S7 Se1 Sn2 Zr2 [No. 156], under 2 GPa / PBE (remark: doubtful: the gap is so narrow that the bands may be inverted) / hole effective mass (harmonic mean over directions) 0.275 m_e
Al3 As2 Sb1 [No. 156] / r2SCAN+D3(BJ) / hole effective mass (harmonic mean over directions) 0.303 m_e
Al3 Ga3 N1 P5 [No. 25] / PBE / hole effective mass (harmonic mean over directions) 0.294 m_e
Cd1 S2 Se2 Zn3 [No. 156] / PBE / hole effective mass (harmonic mean over directions) 0.334 m_e / shear modulus (VRH average) 24.49 GPa / E_VRH 64.30 GPa / second-order elastic constant C11 89.37 GPa / second-order elastic constant C12 41.87 GPa